With PET-OMat-S (machine-learned potential), we obtain for BaSrCuAs2 (Cmc2_1) (remark: doubtful: it relaxed to a cell whose proportions differ from the given one's by over 8%) a formation enthalpy of -0.79 eV atom⁻¹.